{"compound": "Pt2SiSnZr2", "space_group": "No. 160", "method": "r2SCAN", "effective mass of electrons [m0]": 0.97}
{"compound": "GaAlB2N4", "space_group": "R3m", "method": "optB86b-vdW", "effective mass of electrons [m0]": 0.42}
{"compound": "Cs3RbH4Se4", "space_group": "P1", "method": "r2SCAN", "effective mass of electrons [m0]": 0.37}
{"compound": "Ag3Bi2O6Tl", "space_group": "No. 12", "method": "HSE06", "effective mass of electrons [m0]": 0.74}
{"compound": "Nb2O8SnSr", "space_group": "No. 12", "method": "HSE12s", "effective mass of electrons [m0]": 0.90}
{"compound": "BaSrAuBi", "space_group": "F-43m", "method": "TM", "effective mass of electrons [m0]": 0.13}
{"compound": "K4Pb2S2TeSe", "space_group": "Pm", "method": "r2SCAN", "effective mass of electrons [m0]": 0.43}
{"compound": "PdTl2Br6", "space_group": "Fm-3m", "method": "r2SCAN+SOC", "effective mass of electrons [m0]": 0.40}
{"compound": "Mo3S5Se", "space_group": "R3", "method": "GFN1-xTB (tight binding)", "remark": "doubtful: it relaxed to a cell whose proportions differ from the given one's by over 8%", "effective mass of electrons [m0]": 1.57}
{"compound": "AgCsSi2", "space_group": "No. 131", "method": "r2SCAN+D3(BJ)", "effective mass of electrons [m0]": 0.25}
{"compound": "Ga2AlInAs3Sb", "space_group": "Cm", "method": "r2SCAN", "effective mass of electrons [m0]": 0.05}
{"compound": "HgCaC4N4S4", "space_group": "I-4", "method": "optB88-vdW", "effective mass of electrons [m0]": 1.54}
{"compound": "AsCdIn2P3Si", "space_group": "No. 8", "method": "PBEsol", "effective mass of electrons [m0]": 0.08}
{"compound": "RbLiBr2", "space_group": "P4/nmm", "method": "LDA", "effective mass of electrons [m0]": 0.33}
{"compound": "Mg3Se2Te3Zn2", "space_group": "No. 160", "method": "PBEsol", "effective mass of electrons [m0]": 0.15}
{"compound": "GaLiS2", "space_group": "No. 115", "method": "r2SCAN", "effective mass of electrons [m0]": 0.26}
{"compound": "MgO2Sr", "space_group": "No. 129", "method": "vdW-DF3-opt2", "effective mass of electrons [m0]": 0.56}
{"compound": "CaF6LiSc", "space_group": "No. 143", "method": "PBEsol", "remark": "doubtful", "effective mass of electrons [m0]": 4.33}
{"compound": "CdSc2SeTe3", "space_group": "No. 1", "method": "vdW-DF2", "effective mass of electrons [m0]": 0.57}
{"compound": "Ge2S4SbScSe", "space_group": "No. 8", "method": "r2SCAN", "effective mass of electrons [m0]": 0.42}
{"compound": "Co2Ir2Sb4TeSe3", "space_group": "P1", "method": "optB88-vdW+U", "remark": "doubtful", "effective mass of electrons [m0]": 1.25}
{"compound": "Ga2Se2Te2Zn", "space_group": "No. 1", "method": "r2SCAN", "effective mass of electrons [m0]": 0.16}
{"compound": "SrSnSeO6", "space_group": "P312", "method": "vdW-DF2", "effective mass of electrons [m0]": 0.46}
{"compound": "KLaRbTe4Y", "space_group": "No. 10", "method": "vdW-DF-cx", "remark": "doubtful", "effective mass of electrons [m0]": 0.49}
{"compound": "Cd3Zn2Se2Te3", "space_group": "Imm2", "method": "HSE12+SOC", "effective mass of electrons [m0]": 0.11}
{"compound": "AlNaS4Zn2", "space_group": "No. 121", "method": "r2SCAN", "effective mass of electrons [m0]": 0.24}
{"compound": "SnGeHfO6", "space_group": "P312", "method": "PBEsol", "effective mass of electrons [m0]": 0.26}
{"compound": "SeTe3Zn4", "space_group": "No. 160", "method": "PBEsol", "effective mass of electrons [m0]": 0.09}
{"compound": "InCu2PSe4", "space_group": "I-42m", "method": "r2SCAN", "remark": "doubtful: the gap is so narrow that the bands may be inverted", "effective mass of electrons [m0]": 0.35}
{"compound": "Pb4Se2Te3Zn", "space_group": "No. 119", "method": "PBEsol", "remark": "doubtful: the gap is so narrow that the bands may be inverted", "effective mass of electrons [m0]": 0.60}
{"compound": "AlNaO4Sn", "space_group": "No. 82", "method": "r2SCAN", "effective mass of electrons [m0]": 0.46}
{"compound": "AgClSeSr", "space_group": "No. 129", "method": "r2SCAN", "effective mass of electrons [m0]": 0.27}